Computed values

Q: What does r2SCAN give for amorphous Fe0.51Co0.23B0.26 alloy (remark: a learned potential made the glass)?
A: The volumetric mass density is 7.511 g/cm³, the average coordination number Z is 12.185, the mean bond length ⟨d⟩ is 2.425 Å and the formation energy relative to the pure elements is -0.014 eV per atom.